crystal, symmetry, system, functional, remark, result
dissociation of Al(N(CH3)2)3I* into Al(N(CH3)2)2I* and N(CH3)2* on Al/Sc-terminated Al3Sc(111), -, -, optB88-vdW//rev-vdW-DF2, this method puts whole depositions too far uphill, reaction energy (each species adsorbed separately) -0.06 eV
TaC (tantalum carbide), "Fm-3m, #225", "tungsten atoms randomly occupying tantalum lattice sites, concentration 6% on the tantalum sublattice, 2.9 per 100 sites overall", r2SCAN on PBEsol geometries, -, density of states at the Fermi level 0.31 states/(eV atom)
beta-silicon nitride, -, "substitutional arsenic impurity at the silicon site, N↑ − N↓ equivalent to 1 μB at q = -4 and 0 μB at q = -5", r2SCAN, it has rearranged away from the named sites; one charge is never the lowest (negative U); an unsure charge correction, mass-weighted displacement ΔQ between the charge states (-4/-5) 2.46 amu^½ Å; largest displacement of an atom between the charge states (-4/-5) 0.21 Å
amorphous phase of In-Ga-Zn-O with 1:1:4 cation stoichiometry, -, "O atom (bonded to 1 Ga and 3 Zn; 2.54 Å from the defect) at an O vacancy (charge +2; the missing O was bonded to 1 In and 3 Zn; nearest metals Zn at 2.4 Å, Zn at 2.4 Å, Zn at 2.4 Å, In at 2.6 Å and Zn at 3.1 Å)", HSE06 on r2SCAN geometries, such values missed their lab check; a learned potential made the glass; includes a lasting rearrangement of the glass, quadrupole coupling C_Q of ¹⁷O 1.46 MHz
amorphous InGaZnO4, -, "O atom (bonded to 1 In, 1 Ga and 1 Zn; 3.08 Å from the defect) at an O vacancy (charge 0; the missing O was bonded to 1 In, 1 Ga and 1 Zn; nearest metals Ga at 1.7 Å, Zn at 1.8 Å, In at 2.4 Å, Zn at 3.2 Å and In at 3.4 Å)", r2SCAN, such values missed their lab check; a learned potential made the glass, quadrupole coupling C_Q of ¹⁷O 3.38 MHz; field-gradient asymmetry η 0.09
gas-phase reaction SnFCl3 → SnCl3 + F, -, -, ωB97M-V//PBE0-D3(BJ), -, bond dissociation enthalpy at 298 K 450.3 kJ/mol; Gibbs energy of reaction at 298 K and 1 bar 408 kJ/mol; Gibbs energy of reaction at 500 K and 1 bar 380 kJ/mol; Gibbs energy of reaction at 700 K and 1 bar 351 kJ/mol
10-cation-layer free-standing (110) slab of NaCl-type MgO (Fm-3m), -, "2×2 cell, with 1 × (3 O replaced by 2 N) on each face per 50 Å² cell", r2SCAN+rVV10, not checked against measurements, "mean bond length in cation layer 1 (counted from the surface, mean of both faces) 1.990 Å; mean bond length in cation layer 2 (counted from the surface, mean of both faces) 2.068 Å; mean bond length in cation layer 3 (counted from the surface, mean of both faces) 2.110 Å; mean bond length in cation layer 4 (counted from the surface, mean of both faces) 2.091 Å; mean bond length in cation layer 5 (counted from the surface, mean of both faces) 2.094 Å"
formation of [MnF4(H2O)2]⁻ from [MnF3(H2O)3] and F⁻ in water with release of H2O, -, -, PBE0-D3(BJ)/SMD//B3LYP-D4 with 12 explicit outer waters, the same calculation in ωB97M-V/SMD missed its lab check; the method's mean absolute error on like measurements is 2.2 log units, log10 of the binding constant at 25 °C 1.5
"HfO2 + 6.25 at.% Si (cation basis), orthorhombic Pbca, antipolar", -, "in-plane lattice fixed to the polar phase's (111) plane at +1% biaxial strain, most stable orientation of this phase, one Hf30Si2O64 special quasirandom structure", r2SCAN+rVV10, not checked against measurements, calculated band gap (counting any defect levels) 4.41 eV
H3PO4-mediated Si–O bond scission in the SiO2 model cluster SiF3-OSi(OH)F2 in water, -, "1 M etchant, 3 more waters treated explicitly, associative channel", r2SCAN-D4/SMD//B3LYP-D4, this method missed its lab check; the vibrations don't confirm a saddle, "Gibbs energy of the first transition state relative to the separated reactants (Si-O forms and H transfer, 25 °C) 18.2 kJ/mol"
bare W(110) slab, -, "reaction [C2H3O2]* + Hf(NO3)4 → NO3* + [C2H3O2]Hf(NO3)3* at a full inhibitor layer of acetic acid (bound by AcOH → C2H3O2* + ½ H2; 7.4 per nm²), 1.48 nm² supercell", optB88-vdW//r2SCAN+rVV10, "not checked against measurements; from a constrained structure, not a true saddle; the adsorbed precursor is ionized, so this holds only at about one per cell", activation barrier (from the adsorbed state) 4.55 eV
Pt (platinum), "Fm-3m, #225", "H adatom on the (111) surface, stepped (557) surface, unreconstructed, close-packed {100}-faceted steps, 13.6 Å terraces, H adsorbed every 8.3 Å along the step, coordinated to 2 step-edge Pt", PBEsol, not checked against measurements, energy relative to its best terrace site -0.19 eV
L12 Al3Zr(111) under a thin melt-quenched SiO2 layer, -, "layer coverage 39 nm⁻², mean over 2 configurations, surface supercell area 116 Å²", r2SCAN, not checked against measurements; a learned potential made the layer; a wider cell would probably scatter more, fraction of reflected electrons that keep their in-plane wavevector 0.48; fraction of electrons reflected into another band 0.22
anatase titanium dioxide, "I41/amd, #141", "vacancy–aluminum complex (V_O–Al_Ti), charge +2, spin 1/2, about C1 symmetry, nucleus: O with 3 Ti at 1.93 to 2.00 Å, 2.71 Å from the atom with the most spin", HSE06, the defect's images may have set the spin's place, net p spin on the atom (in its PAW sphere) 0.032 electrons
the gas-phase dissociative electron attachment e⁻ + Ir(EtCp)(CO) → Ir(CO) + EtCp⁻, -, -, r2SCAN-D4//ωB97X-D3(BJ), not checked against measurements; a ground state's spin is unsure, thermochemical threshold energy at 0 K 1.67 eV
gas-phase dissociative electron attachment e⁻ + MoO2Cl(OtBu) → MoOCl(OtBu)⁻ + O, -, -, r2SCAN-D4//ωB97X-D3(BJ), not checked against measurements, thermochemical threshold energy at 0 K 5.33 eV
atomic P on the mixed Ni/Si-terminated NiSi(111) surface, -, -, rev-vdW-DF2, -, shortest bond from adsorbate P to surface Si 2.33 Å; shortest bond from adsorbate P to surface Ni 2.50 Å
Ba5Pb3, "I4/mcm, #140", after r2SCAN structural relaxation, r2SCAN+SOC, the structure isn't fully relaxed, mean Fermi velocity 2.68 ×10⁵ m/s
isolated Se⁰–Rh⁰ atom pair, -, "lowest-energy state found, with respect to the isolated atoms", scalar-relativistic r2SCAN, not checked against measurements, interaction energy (0.7 Å apart) 715.7 eV; interaction energy (0.8 Å apart) 441.2 eV; interaction energy (0.9 Å apart) 276.5 eV; interaction energy (1 Å apart) 171.7 eV; interaction energy (1.1 Å apart) 104.9 eV; interaction energy (1.2 Å apart) 63.79 eV
α-quartz SiO2(0001) surface with 9.7 geminal OH groups per nm², -, "etch step (*O)SiF3 + HBr(g) → *OH + SiBrF3(g) (HBr breaking the last Si-O back bond; once the site has reacted with 1 HF), 1.44 nm² surface cell", HSE06-D3(BJ)//r2SCAN+rVV10 with a CCSD(T) cluster correction, not checked against measurements, "adsorption energy before reaction (negative if bound) -0.25 eV; reaction energy (from the separated reactants to the separated products) 0.43 eV; reaction energy (from the separated reactants to the adsorbed products, before desorption) 0.02 eV; desorption energy of the gaseous product 0.41 eV"
layer of (001)-oriented m-HfO2 with an amorphous SiO2 underlayer, -, O atom (bonded to 1 Si at 1.66 Å and 1 Hf at 1.98 Å with an angle of 104°; 2.1 Å from the defect's centre; 0.7 Å into the amorphous SiO2 from the interface) at interstitial H (charge -1; 2.3 Å into the amorphous SiO2 from the interface) in a stack, r2SCAN ΔSCF on HSE06 geometries, atoms' shifts narrowly missed their lab check; one small model of the interface; includes a wider rearrangement of the stack; atoms move off their sites, core-level O 1s binding-energy shift (relative to the same atom without the defect) -2.89 eV
"wurtzite AlN with Sc on 33.3% of the cation sites, with the dopants filling adjacent basal planes in turn", -, "stress-free, Al32Sc16N48 cell", PBEsol, -, longitudinal sound speed along c at open circuit 9.03 km/s
the transition state of the gas-phase ligand exchange SiH2Cl2 + Zn(C2H5)2 → SiHCl2CH2CH3 + ZnH(C2H5), -, singlet path, ωB97X-D3(BJ), -, magnitude of the imaginary frequency 96 cm-1; Si-Zn distance (additional bond between the two reactants) 2.53 Å; Si-Zn Mayer bond order (additional bond between the two reactants) 0.33; total Hirshfeld charge on the first reactant's atoms -0.24 e
N-terminated rock-salt TiN(111) / bcc Mo(110) junction, -, "bottom → top, 9:10 surface cells, ε_max = 0.7%, close-packed rows ∥", r2SCAN, this method missed its lab check; an idealized interface, work of adhesion (between the lower TiN and the upper Mo) 4.62 J/m²
gas-phase reaction PH2(NMe2) → PH + HNMe2, -, -, ωB97M-V//PBE0-D3(BJ), not checked against measurements; the saddle lies below the separated products; the products need a change of spin, activation enthalpy at 298 K (one step) 214.8 kJ/mol; Gibbs energy of activation at 298 K and 1 bar (one step) 216 kJ/mol; Gibbs energy of activation at 500 K and 1 bar (one step) 217 kJ/mol; Gibbs energy of activation at 700 K and 1 bar (one step) 218 kJ/mol
Cu, Fm-3m, Ti on Cu's site, PBEsol, this method missed its lab check, isotropic principal value of the elastic dipole (positive if it expands the crystal) 5.1 eV
hydroxylated m-HfO2(-111) slab with 2.3 singly coordinated and 2.3 bridge-bonded OH groups per nm² of surface, -, "C atom (in C3H9Si; bonded to 3 H and Si; one of 3 alike) of the adsorbed product of the step O-H* + SiMe3Cl → O-SiMe3* + HCl, θ = 0.76 nm⁻²", HSE06 ΔSCF on r2SCAN+rVV10 geometries, "its lab check passed, but had no case like this; the product may have lower forms", "core-level C 1s binding energy (from the vacuum level of the adsorbate-free surface, calibrated to one measured line) 289.12 eV"
gas-phase dissociative electron attachment e⁻ + Se(SiMe3)F → SeF + SiMe3⁻, -, -, PBE0-D3(BJ)//ωB97X-D3(BJ), not checked against measurements, thermochemical threshold energy at 0 K 2.58 eV
diamond cubic Si, Fd-3m, "interstitial W, charge +1, spin 1/2, about C3v symmetry, nucleus: Si with 4 Si at 2.36 to 2.47 Å and 1 W at 2.73 Å, 2.73 Å from the atom with the most spin, mean of 3 alike", HSE06, sensitive to the k-mesh; the isotropic part lacks core polarization, isotropic ²⁹Si hyperfine coupling a -10.5 MHz; axial ²⁹Si hyperfine coupling b (A∥ = a + 2b) -10.3 MHz
bare Si(001)-2×1 surface, -, "reaction PH3(g) → PH2* + H* (dissociative adsorption) at the two atoms of one dimer (bare Ge and bare Ge), 2.36 nm² surface cell", r2SCAN+rVV10, not checked against measurements; the adsorbed state is at another site, adsorption energy before reaction (negative if bound) -1.29 eV
4H-SiC, P63mc, "interstitial Ni, 4H polytype, charge +1, spin 1/2, about Cs symmetry, nucleus: Si with 4 C at 1.85 to 1.89 Å, 3.79 Å from the atom with the most spin, mean of 2 alike", HSE06, the isotropic part lacks core polarization, isotropic ²⁹Si hyperfine coupling a -11.7 MHz; axial ²⁹Si hyperfine coupling b (A∥ = a + 2b) -2.77 MHz
"hydroxylated wurtzite ZnO(0001) with 5.6 bridging OH per nm², plus 7.4 HCl per nm² adsorbed on it", -, "removal of one surface atom as ZnCl2(g), 1.08 nm² surface cell", rev-vdW-DF2//r2SCAN+rVV10, "not checked against measurements; a rebuilt layer, which a real surface needn't reach; an upper bound; the polar slab has an unscreened field", "removal energy (at the easiest site found, with any ligands taken from the surface) 2.14 eV"